Computed values

When Mn5FeAl2 (P-4m2) is calculated with r²SCAN+rVV10, the ΔEf is -0.16 eV/atom.